First-principles data

a mean-field microkinetic model on rev-vdW-DF2 (worse than guessing on published processes) gives thermal ALD of Mo on Mo(110) from Mo(PhEt)2, then O3, then H2 (doses: 10 Pa for 2 s then 100 Pa for 10 s then 100 Pa for 10 s, with 5 s purges, PhEt: ethylbenzene) (remark: this model missed its lab check; the model has no sink for the precursor's carbon, so any that stays limits growth; saturation is unsure, as dense layers rebuild the surface; by-products leave only because the model's crowding weakens their binding; self-limited growth) a net growth per cycle of molybdenum at a deposition temperature of 400 °C of 0.96 atoms/nm².